Computed values

Compound, Space group, Method, Result
lithium thallium nickel oxide LiTl4Ni4O12, P1, r2SCAN+U, average Li Bader charge 0.86 e; average Tl Bader charge 1.61 e; average Ni Bader charge 1.42 e; average O Bader charge -1.08 e
KGa2Cl7, Pna21, r2SCAN+rVV10, average K Bader charge 0.89 e; average Ga Bader charge 1.65 e; average Cl Bader charge -0.60 e
C14H6Ag2N2O10U, P-1, r2SCAN+rVV10, average Ag Bader charge 0.71 e; average U Bader charge 3.06 e; average C Bader charge 0.65 e; average O Bader charge -1.16 e; average N Bader charge -1.34 e; average H Bader charge 0.12 e
CaAgIrF6, P-31c, r²SCAN, average Ag Bader charge 0.83 e; average Ca Bader charge 1.70 e; average Ir Bader charge 1.70 e; average F Bader charge -0.71 e